r2SCAN meta-GGA gives a Ga atom (bonded to 4 O; 3.45 Å from the defect) at an O vacancy (charge +2; the missing O was bonded to 2 In and 1 Ga; nearest metals Ga at 2.1 Å, In at 2.4 Å, In at 2.8 Å, Ga at 3.5 Å and In at 3.8 Å) in melt-quenched amorphous InGaZnO₄ (quench rate 270 K/ps) (remark: not checked against measurements; a learned potential made the glass; includes a lasting rearrangement of the glass; without the cell's charged background, about 0.2 eV higher per unit of positive charge; with the core hole its sign may differ) an initial-state Ga 1s core-level shift (CLS) from the mean Ga binding energy in the defect-free film of -0.30 eV and an initial-state ΔBE(Ga 1s) vs. the same atom without the defect of -0.07 eV.